According to r2SCAN, intermetallic Pd$_{10}$MgZn (space group C2/m) has a mean distance from the Mg site to its 12 nearest neighbours of 2.771 Å.